Computed values

Calculations on tetragonal Ti₅Sb₈ (I4₁22) with r²SCAN yield a mean Bader basin volume (Ti) of 11.7 Å³ and a mean Bader basin volume (Sb) of 27.6 Å³.